Computed values

RPBE predicts that ReSTe (001) [F-43m] (10.2 Å film) has a calculated electronic band gap of 0.00 eV.

SevenNet-0 (machine-learned potential) gives L11 NiCu (10-10) (4.9 Å film) a γ_surf of 1.69 J/m^2.

GGA-PBE predicts that SnGeSi14 [Cm] has a harmonic average of the effective mass of holes over crystal directions of 0.217 m₀.

SevenNet-0 (machine-learned potential) gives Na3ICl2 [C2/c] a shear modulus (VRH average) of 10.10 GPa, a Hill-averaged Young's modulus of 25.55 GPa, a Γ-point frequency of the computational cell's topmost phonon branch of 186.9 cm-1, an alloy formation enthalpy from the Fm-3m parent compounds NaCl and NaI of 31.95 meV atom⁻¹, a νH of 0.265 and a polycrystalline longitudinal elastic wave velocity vl of 3.396 km s⁻¹.

PBE+D3(BJ) gives B4SbP3 [P-43m] an alloy formation enthalpy from the F-43m parent compounds BP and BSb of 112.3 meV atom⁻¹.

GGA-PBE gives TiNbN2 (11-20) [P-6m2] (4.4 Å film) a mean density of states in a window of roughly ±0.2 eV centred on EF of 0.555 states/eV per atom.

GGA-PBE predicts that B20 CoGe (001) [P213] (9.3 Å film) has a WF of 4.48 eV.

DFT-LDA predicts that SrTaNb2O6 [Amm2] has a lattice parameter along the a axis of 2.889 Å, a cell parameter along the b axis of 11.62 Å and a c-axis lattice parameter of 7.287 Å.

GGA-PBEsol predicts that Ta substituting for Nb in NbSiC2 [P63mc] (1 in 8) has a mean density of states in a window of roughly ±0.4 eV centred on EF of 0.391 states/eV per atom.

r2SCAN meta-GGA predicts that a two-dimensional crystal of HfSnSe2Te2 [P2/m] (2 layers) (remark: doubtful: the k-mesh, or the interpolation on it, may be too coarse) has a mean density of states in a window of roughly ±0.2 eV centred on EF of 0.274 states/eV per atom.

GGA-PBE predicts that a neutral S-on-Ta antisite in a sheet of TaS2 (36-atom cell) has a WF of 5.95 eV.

GGA-PBEsol gives the (101) surface of Cu2TlSe2 [I4/mmm] (7.3 Å film) an average nearest-neighbor distance ⟨dNN⟩ of 2.515 Å, a film thickness (nucleus to nucleus) of 6.515 Å and a minimum distance between any two atoms of 2.309 Å.

PBE0@PBE gives gamma-SnF2 (001) (8.2 Å film) an ionization potential of 6.78 eV.

SCAN gives Al6P2As3Sb (010) [Cm] (12.1 Å film) (remark: doubtful: it includes the strain energy of another functional's geometry) a γ_surf of 0.80 J/m^2.

GGA-PBE gives Fe2Ni3 (001) [Immm] (19.0 Å film) a γ_surf of 2.32 J/m^2.

DFT-LDA predicts that a B(N) center in Zr2CN [Pmmm] (under +3% of biaxial strain in the (100) plane ({110} on the underlying cubic axes), 1 in 8) has a mean density of states in a window of roughly ±0.4 eV centred on EF of 0.232 states/eV per atom.

GGA-PBEsol gives CsRbClI [Cmm2] a D_calc of 4.224 g/cm³, an average nearest-neighbor distance ⟨dNN⟩ of 3.578 Å and a mean interatomic distance between iodine and its 14 nearest neighbouring atoms of 3.954 Å.

GGA-PBEsol predicts that a Ge(As) center (site 1 of 3) in Nb6As5P [C2] (1 in 15) has a lattice parameter along the a axis of 4.846 Å, a cell parameter along the b axis of 11.51 Å, a c-axis lattice parameter of 7.634 Å, an average distance from the dopant site to its 6 nearest neighbors of 2.625 Å and an atomic volume change ΔΩ/Ω0 of 0.021 %.

rVV10 predicts that Ga4Te3S [Cm] has a compression modulus of 27 GPa.

PET-OMat-S (machine-learned potential) predicts that a neutral Va(Si) center in Zr2CSi [Pmc21] (32-atom cell, from the pure elements) has a defect formation energy of 0.87 eV.

GGA-PBEsol gives the (100) surface of CoNi3 [I4/mmm] (5.2 Å film) a γ_surf of 2.73 J/m^2.

r2SCAN meta-GGA predicts that a two-dimensional crystal of SnGePBr has an EA of 4.24 eV.

GGA-PBE predicts that MnTiSb2 (11-20) [P-3m1] (8.0 Å film) has a γ_surf of 0.97 J/m^2.

DFT-LDA predicts that Cd2SeS [P-4m2] has a calculated electronic band gap of 0.62 eV.